Calculated properties

We ran DFT-HSE06 on the Pt_i defect in hexagonal GaN (charge +3, spin 1/2, about C1 symmetry, nucleus: Ga with 4 N at 1.89 to 1.99 Å and 1 Ga at 2.73 Å, 3.94 Å from the atom with the most spin) (remark: this charge is never the stable one; the isotropic part lacks core polarization) and found that its smallest-magnitude principal value of the ⁶⁹Ga hyperfine tensor is 1.33 MHz, its middle principal value of A(⁶⁹Ga) by magnitude is 2.17 MHz and its ⁶⁹Ga principal hyperfine coupling constant (largest in magnitude) is 23.7 MHz.

We ran DFT-PBEsol on the band of the Si-O stretch of OH bonded to Si (mixed with the bend of OH bonded to Si; motion of the slab's own bonds; the lower in wavenumber of 2 such; 2 modes per cell) at the reacting site before the step B-O-H* + Hf(NMe2)4 → B-O-Hf(NMe2)3* + HNMe2 (earlier: BCl3 binds at O-H and loses Cl as HCl, then H2O replaces the grafted group's Cl with OH, releasing HCl (twice)) on hydroxylated (101) face of α-cristobalite SiO2 with 4.9 OH nm⁻² present as single silanols (cell area 1.6 nm²) (remark: not checked against measurements) and found that its infrared band strength per cell for out-of-plane polarisation is 130 km/mol.

We ran r²SCAN ΔSCF on r²SCAN+rVV10 geometries on a surface Ru atom (bonded to H, O and 9 Ru; 1.1 Å below the adsorbate-free surface's top heavy atom; one of 2 alike) beside reacted SiH2(NHtBu)2 (split into C8H20N2Si (on O and Ru) and 2 × H (on Ru)) on Ru(0001), with a quarter layer of O in hcp hollows (2×2) (coverage 0.57 per nm²) (remark: its lab check passed, but had no case like this; other products may be lower) and found that its Ru 3d5/2 BE (vs. E_F, one-point calibration to experiment) is 279.95 eV, its binding energy offset of the ruthenium 3d5/2 photoemission peak from the substrate's own peak is -0.04 eV, its initial-state contribution to the Ru 3d5/2 core-level shift relative to the substrate peak is 0.06 eV and its core-hole screening contribution to the Ru 3d5/2 BE shift relative to the substrate signal is -0.10 eV.

We ran rev-vdW-DF2//r²SCAN+rVV10 on the reaction B2H6(g) → BH3* + BH3(g) (dissociative adsorption; one BH3 stays on the Ge atom) at the two atoms of one dimer (bare Ge and bare P) on otherwise H-covered Ge(001) with a (2×1) reconstruction (2.56 nm² surface cell) (remark: not checked against measurements) and found that its precursor-state adsorption energy before reaction (negative = bound) is -0.23 eV, its net reaction energy including product desorption, from separated reactants to separated products is 1.21 eV and its energy of reaction from isolated reactants to isolated products, at the best site identified is 0.72 eV.

We ran r²SCAN on HSE06 geometries on C_B–S_N in BN [#216] (charge +1, spin 1/2, about C3v symmetry, nucleus: S with 3 B at 1.77 Å and 1 C at 1.99 Å, part of the defect, 1.99 Å from the atom with the most spin) (remark: the isotropic part lacks core polarization) and found that its ³³S Fermi contact hyperfine coupling is 154 MHz and its anisotropic ³³S hyperfine parameter b (A∥ = a + 2b) is 15.3 MHz.

We ran HSE06 on r²SCAN geometries on F-43m GaAs containing 6.9×10²⁰ cm⁻³ of Cl_As defects (3.12% of As sites) (neutral dopants in a periodic supercell, undoped r2SCAN lattice parameters, C_2v site symmetry, without SOC) (remark: not checked against measurements) and found that its change in energy with doping of the lowest level arising from valence band edge splitting is -0.116 eV, its spectral weight of the lowest sublevel of the split valence band edge is 59 %, its energy shift upon doping of the second-lowest component of the split valence band maximum is 0.058 eV and its spectral weight in the next-to-lowest level arising from valence band edge splitting is 29 %.

We ran binary-encounter-Bethe (BEB) theory on G0W0 levels//ωB97X-D3(BJ) on gaseous PH2Ph (name: phenylphosphine) (remark: not checked against measurements) and found that its electron-impact ionization rate constant (Maxwellian EEDF, T_e = 2 eV) is 6.5e-16 m³/s, its electron-impact ionization rate constant (Maxwellian EEDF, T_e = 3 eV) is 4.8e-15 m³/s, its electron-impact ionization rate constant (Maxwellian EEDF, T_e = 5 eV) is 2.9e-14 m³/s and its electron-impact ionization rate constant (Maxwellian EEDF, T_e = 10 eV) is 1.4e-13 m³/s.

When the H_i defect in corundum-type Ga2O3 (defect charge of +1) is calculated with r²SCAN + T-matrix (remark: not checked against measurements; the defect's scattering is probably a little low; a charged defect's resonance can depend on the cell's size), the first (lowest) phonon-scattering resonance frequency, from phase shifts, whether sharp or broad is 4.1 THz.